Q: What does r²SCAN+rVV10 give for beryllium acetylide (BeC₂) in P4₂/mnm?
A: The density is 1.905 g/cm³, the mean distance to the nearest neighbour is 1.414 Å, the lattice constant a is 3.349 Å, the lattice constant c is 5.135 Å and the mean distance from the Be site to its 2 nearest neighbours is 1.743 Å.

Task: estimate the PBEsol+DMFT result for ScTi3N4 in Pm-3m (on the lattice of ScHf3N4).
Answer: largest lasting moment of a d shell in the paramagnet 0.143 μB, largest instantaneous moment of a d shell 1.418 μB and mass enhancement of the quasiparticles 1.242